{"formula": "KTaO3/SrSnO3 on KTaO3(001)", "xc": "a dielectric-dependent hybrid with spin–orbit coupling", "valence band discontinuity ΔE_v (positive if higher in the first layer) [eV]": 0.433, "calculated energy gap of the first layer [eV]": 3.77, "calculated energy gap of the second layer [eV]": 4.53}
{"formula": "junction between Na0.5K0.5NbO3 and SrSnO3 grown on SrSnO3(001)", "xc": "a dielectric-dependent hybrid with spin–orbit coupling", "valence band discontinuity ΔE_v (positive if higher in the first layer) [eV]": 0.710, "calculated energy gap of the first layer [eV]": 2.87, "calculated energy gap of the second layer [eV]": 4.28}